{"formula": "Ca4MgN", "sg": "Cmcm", "xc": "r2SCAN+rVV10", "E_form [eV atom⁻¹]": -0.46}
{"formula": "IrTaSe4", "sg": "Cm", "xc": "r2SCAN+rVV10", "E_form [eV atom⁻¹]": -0.74}
{"formula": "Cu2Hg0.75Mn0.25GeS4", "sg": "Pmn21", "case": "substitutionally disordered alloy", "xc": "r²SCAN", "E_form [eV atom⁻¹]": -0.43}
{"formula": "Ni3CaSr", "sg": "P3m1", "xc": "r2SCAN+rVV10", "E_form [eV atom⁻¹]": -0.04}